transition-state theory on r²SCAN+rVV10 run on bare Cu(111), reaction Co(CO)3(NO) → Co(CO)2(NO)* + CO* at a full inhibitor layer of butanethiol (bound by BuSH → C4H9S* + ½ H2; 6.1 per nm²), 1.48 nm² cell, gas at 10 Pa (remark: not checked against measurements; from a constrained structure, not a true saddle; the inhibitors move aside, over an unknown barrier; with estimated vibrations) finished: log10(ν / s⁻¹) of the reaction out of the adsorbed state at 250 °C = 12.5, decadic logarithm of the rate coefficient in s⁻¹ for reaction out of the adsorbed state at 250 °C = -21.4